First-principles data

Ru5Rh (C2/m), (100) surface, 6.5 Å film; r²SCAN; vacuum work function: 5.20 eV